Simulation summary

With LC-ωPBE-D3(BJ)/SMD//B3LYP-D4, we obtain for the aqueous cleavage of the Si-H bond of SiF3-H by water (3 further explicit waters, in pure water, associative path) (remark: this method missed its lab check; the change with temperature is unreliable) a log10 of the Eyring rate per bond in s⁻¹ (80 °C, in pure water) of 2.5 and a log10 of the Eyring rate per bond in s⁻¹ (160 °C, in pure water) of 3.0.
Calculations on the reaction N-H* + MoO2Br2 → N-MoO2Br* + HBr on AlN(0001) with 75% of the surface Al atoms bearing NH$_2$ and 25% bearing NH$_3$ (1.00 nm² cell, gas at 10 Pa) with transition-state theory on HSE06-D3(BJ)//r2SCAN+rVV10 (remark: r2SCAN+rVV10 missed its lab check on sticking probabilities; the polar slab has an unscreened field) yield a log10 of the reaction probability per collision (250 °C) of -1.8.